DFT results

TiSi3O8 [Cmmm], -2.4% biaxial strain parallel to (100), zero out-of-plane strain by PET-OMAD-S (machine-learned potential) -> elastic strain energy 23.22 meV/atom, direction-averaged in-plane stress σip (positive for tension) -19.42 GPa
KAlRu2O6 [Imm2], +1% biaxial strain parallel to (001), zero out-of-plane strain by PBEsol -> elastic strain energy 2.500 meV/atom, direction-averaged in-plane stress σip (positive for tension) 4.114 GPa